We ran DD-PBE0 on HSE06 geometries on the Y–Zr complex (Y_Hf–Zr_Hf) in o-HfO₂ (Pca2₁, orthorhombic) (q = 0, S = 1/2, approximately C1 symmetry) (remark: the electron may be partly the host's own) and found that its net unpaired spin on all hafnium atoms combined is -0.04 electrons, its net unpaired spin on all oxygen atoms combined is 1.04 electrons, its net unpaired spin on all yttrium atoms combined is 0.00 electrons and its net unpaired spin on all zirconium atoms combined is 0.00 electrons.
We ran HSE on the Hf–Ti complex (Hf_Zr–Ti_Zr) in monoclinic O₂Zr (P2₁/c, monoclinic) (q = -2, S = 1, approximate C1 symmetry) and found that its net unpaired spin on all hafnium atoms combined is 0.01 electrons, its net unpaired spin on all oxygen atoms combined is 0.26 electrons, its net unpaired spin on all titanium atoms combined is 1.59 electrons and its net unpaired spin on all zirconium atoms combined is 0.14 electrons.
We ran PBEsol on HSE06 geometries on a vanadium-for-Hf substitution in zircon-type HfO₄Si (net charge -1, S = 1 spin state, roughly Cs-symmetric) and found that its net unpaired spin on all hafnium atoms combined is 0.01 electrons, its net unpaired spin on all oxygen atoms combined is 0.11 electrons, its net unpaired spin on all silicon atoms combined is 0.01 electrons and its net unpaired spin on all vanadium atoms combined is 1.86 electrons.
When the W–Y complex (W_Hf–Y_Zr) in ordered Hf₀.₅Zr₀.₅O₂ (Pc, monoclinic) (polar orthorhombic phase, Hf/Zr in alternating (001) planes, q = -1, S = 1, approx. C1 symmetry) is calculated with DD-PBE0 on HSE06 geometries, the net unpaired spin on all hafnium atoms combined is 0.03 electrons, the net unpaired spin on all oxygen atoms combined is 0.42 electrons, the net unpaired spin on all tungsten atoms combined is 1.50 electrons, the net unpaired spin on all yttrium atoms combined is 0.00 electrons and the net unpaired spin on all zirconium atoms combined is 0.05 electrons.
We ran r²SCAN on HSE06 geometries on Hf on Si's site next to S on O's site in α-quartz SiO2 (P3221) (charge +3, spin 1/2, about C1 symmetry) and found that its net unpaired spin on all hafnium atoms combined is 0.00 electrons, its net unpaired spin on all oxygen atoms combined is 0.29 electrons, its net unpaired spin on all sulfur atoms combined is 0.70 electrons and its net unpaired spin on all silicon atoms combined is 0.00 electrons.
When Hf on Mg's site in MgO (Fm-3m) (charge +1, spin 1/2, about D4h symmetry) is calculated with HSE, the net unpaired spin on all hafnium atoms combined is 0.64 electrons, the net unpaired spin on all magnesium atoms combined is 0.07 electrons and the net unpaired spin on all oxygen atoms combined is 0.29 electrons.